DFT results

formula; space group; system; functional; remark; result
rhombohedral HfVH4; R-3m, no. 166; -; DFT-LDA; -; near-E_F spin polarization 2.69 %
orthorhombic TiRuO4; Cmmm, no. 65; In substitutional on Ti, 1 in 4; optB86b-vdW; doubtful: the cells may be in different spin or electronic states, so their differences needn't come from the stated change; "near-E_F spin polarization -5.45 %; total magnetic moment per cell 0.960 μ_B; maximum atom-resolved spin moment 0.639 μ_B"
tetragonal Mo4AlS8; I-4m2, no. 119; -; GGA-PBEsol; doubtful: the smearing may have much effect on the result; "near-E_F spin polarization -4.81 %; maximum atom-resolved spin moment 0.097 μ_B"
(1 1 0) tetragonal CoCuAl2 surface; P4/mmm, no. 123; 10.2 Å film; r²SCAN; doubtful; near-E_F spin polarization -0.95 %